Computed values

Calculations on La₂Au₄Zn₂GaSn (C222, #21) with r2SCAN yield a ΔEf of -0.7 eV/atom.